First-principles data

Q: What does PBEsol give for the (001) surface plane of MnGaGe (manganese gallium germanide) (I4/mmm) (thickness t = 11.5 Å)?
A: The average nearest-neighbor distance is 2.548 Å, the height difference between the highest and lowest nuclei in the film is 9.591 Å and the shortest interatomic contact is 2.489 Å.

Q: What does HSE06 give for the Pt-In compound Pt₇In (Fm3̄m)?
A: The D(E) averaged from about 0.4 eV below to about 0.4 eV above EF is 0.918 states/eV per atom.

Q: What does r2SCAN+rVV10 give for Sn₂GeBr₆ (P3̄1m)?
A: The bulk elastic modulus is 17 GPa.

Task: estimate the r2SCAN result for Ga incorporated on the Sn sublattice (GaSn) in SnSi₉ (tin silicide) (I4̄) (site fraction 1/4).
Answer: lattice parameter a 8.733 Å, c lattice constant 5.525 Å, average of the 4 shortest interatomic distances from the doping site 2.416 Å and relative change in volume per atom -1.077 %

Task: estimate the r2SCAN result for Ca incorporated on the Y sublattice (CaY) (next to 6 Ag and 4 Au) in Y-Au-Ag compound Y₂AuAg₃ (P4mm) (site fraction 1/8).
Answer: D(E) averaged from about 0.4 eV below to about 0.4 eV above EF 0.355 states/eV per atom

Task: estimate the LDA result for a RhBaO₆I(112̄0) slab (P312) (thickness t = 5.2 Å).
Answer: ionization energy 5.57 eV

Task: estimate the LDA result for the (101̄0) surface plane of Mg-Y-Ir-Pt compound Mg₃Y₃IrPt₂ (P6̄2m) (thickness t = 12.6 Å) (remark: doubtful: it includes the strain energy of another functional's geometry).
Answer: γ_surf 1.51 J/m2

Task: estimate the PBEsol result for ZrCuSi₂ (zirconium copper silicide) (P4/nmm).
Answer: average volume per atom 15.1 Å³/atom